Computed values

| compound | case | theory | remark | transition level ε(0/-) measured down from the CBM [eV] | transition level ε(0/-) measured from the VBM [eV] |
|---|---|---|---|---|---|
| amorphous InGaZnO4 (quenching rate = 3 K/ps) with one O atom replaced by N | nearest neighbors of the original O atom: Ga (1.88 Å), Zn (2.02 Å), Zn (2.10 Å), In (2.29 Å) | HISS | a learned potential made the glass; not checked against measurements, and a related check on crystals missed; a single hole may be bound too weakly; one site in one model | 1.22 | 2.28 |